compound & symmetry & system & functional & remark & result \\
\hline
Ir$_9$Ta$_2$Zr & P4/mmm & neutral H interstitial defect (H$_\text{i}$), 24-atom supercell & GGA-PBEsol & - & DOS near E$_F$ (about ±0.4 eV) 0.415 states/eV per atom \\
ZnMg$_{11}$Ba & C2/m & neutral interstitial Mg (Mg$_\text{i}$), 52-atom supercell & r2SCAN+SOC & - & DOS near E$_F$ (about ±0.4 eV) 0.401 states/eV per atom \\
Heusler AlPd$_2$Sc(110) surface & - & slab thickness = 11.1 Å & HSE & - & computed bandgap 0.00 eV \\
cubic ZnO$_2$(001) surface & - & slab thickness = 9.8 Å & HSE & - & average nearest-neighbor distance 1.668 Å; z$_{max}$ − z$_{min}$ of the slab's atomic positions 8.191 Å; closest atom–atom distance 1.459 Å \\
RhRuSrSi$_2$(100) surface & I$\bar{4}$m2 & slab thickness = 8.3 Å & LDA & - & WF 3.84 eV \\
IrCu & C2/m & (100) surface, 10.7 Å film & HSE & doubtful: it includes the strain energy of another functional's geometry & E$_{surf}$ 1.85 J/m^2 \\
Pb3SSeTe & C2/m, monoclinic & - & r2SCAN+rVV10 & - & mean atomic volume 29.6 Å³/atom \\
NiLaGe$_2$(001) surface & Cmcm & slab thickness = 4.2 Å & r2SCAN+rVV10 & - & DOS near E$_F$ (about ±0.2 eV) 0.738 states/eV per atom \\